Computed values

Task: estimate the r2SCAN meta-GGA result for Cd_Pd in NbPd2 intermetallic (Immm) (1 in 18).
Answer: N(E) within ~0.4 eV of E_F 0.574 states/eV per atom

Task: estimate the r2SCAN meta-GGA result for V_Si^× in barium platinum silicide (Ba2PtSi) (R3m) (28-atom cell).
Answer: N(E) within ~0.4 eV of E_F 0.755 states/eV per atom

Q: What does GGA-PBEsol give for V_P^× (next to 3 Ru and 6 Y) in yttrium ruthenium phosphide (YRuP) (P-62m) (27-atom cell)?
A: The N(E) within ~0.4 eV of E_F is 0.492 states/eV per atom.

Task: estimate the HSE06 hybrid DFT result for Pt10CdSbSi2 (I4/mmm).
Answer: N(E) within ~0.4 eV of E_F 0.208 states/eV per atom, Voigt–Reuss–Hill shear modulus 75.79 GPa, isotropic Young's modulus in the Voigt–Reuss–Hill (VRH) scheme 203.9 GPa, maximum zone-centre phonon frequency ω_max of the modelled cell 376.1 cm^-1, mixing energy relative to Pt5CdSi and Pt5SbSi in the P4/mmm structure -52.94 meV/atom and ν (Hill average) 0.345

Q: What does mBEEF give for Y3Au2Ga intermetallic (P4/mmm)?
A: The N(E) within ~0.4 eV of E_F is 0.533 states/eV per atom.

Q: What does BEEF-vdW give for V_Pt^× in Pt3Pd3GeSi2 (P3) (27-atom cell)?
A: The N(E) within ~0.4 eV of E_F is 0.248 states/eV per atom.

Task: estimate the HSE06 hybrid DFT result for vanadium indium boride (V5InB2) (Immm).
Answer: N(E) within ~0.4 eV of E_F 0.340 states/eV per atom

Q: What does r2SCAN+rVV10 give for Li_Au in BaMg2Au2 intermetallic (I4/mmm) (1 in 10)?
A: The N(E) within ~0.4 eV of E_F is 0.495 states/eV per atom.

Task: estimate the r2SCAN meta-GGA result for Ti8AgPdZn2 intermetallic (I4/mmm).
Answer: N(E) within ~0.4 eV of E_F 0.668 states/eV per atom, Voigt–Reuss–Hill shear modulus 60.00 GPa, isotropic Young's modulus in the Voigt–Reuss–Hill (VRH) scheme 155.9 GPa, mixing energy relative to Ti4AgZn and Ti4PdZn in the P4/mmm structure 6.721 meV/atom, ν (Hill average) 0.299 and longitudinal wave velocity of the polycrystalline aggregate 5.821 km s⁻¹

Task: estimate the rev-vdW-DF2 result for β-Cr2N (P-31m).
Answer: N(E) within ~0.4 eV of E_F 1.089 states/eV per atom

Task: estimate the r2SCAN meta-GGA result for V_Cu^× in Sr2Cu intermetallic (C2/m) (36-atom cell).
Answer: N(E) within ~0.4 eV of E_F 0.829 states/eV per atom

Task: estimate the HSE06 hybrid DFT result for a neutral C interstitial in Mg2YAg (F-43m) (32-atom cell).
Answer: N(E) within ~0.4 eV of E_F 0.421 states/eV per atom

Q: What does TM give for S_N (next to 6 Hf) in hafnium zirconium titanium nitride (Hf2ZrTiN4) (P3m1) (1 in 16)?
A: The N(E) within ~0.4 eV of E_F is 0.310 states/eV per atom.

Q: What does GFN1-xTB (tight binding) give for titanium selenide (Ti3Se5) (P-1)?
A: The N(E) within ~0.4 eV of E_F is 2.499 states/eV per atom.

Task: estimate the GGA-PBEsol result for Sb_P (8-fold site) in nickel zirconium phosphide (NiZrP2) (P4/nmm) (1 in 16).
Answer: N(E) within ~0.4 eV of E_F 0.491 states/eV per atom

Task: estimate the optB86b-vdW result for Bi2Pd intermetallic (Pa-3).
Answer: N(E) within ~0.4 eV of E_F 0.487 states/eV per atom